Calculated properties

Calculations on ZnSnO3 [C2/m] ((100) biaxial strain, ε = -0.8%) with PBE yield a cell parameter a of 13.14 Å, a unit cell dimension b of 3.250 Å, a c of 6.125 Å, a theoretical density of 6.069 g/cm^3, a mean nearest-neighbour (NN) spacing of 1.986 Å and a shortest Zn nearest-neighbour distance of 1.935 Å. Calculations on VSnSe4 [P2/m] (-1.5% uniaxial deformation along [010]) with PBE+rVV10L yield a net spin moment of 0.00 μB per atom.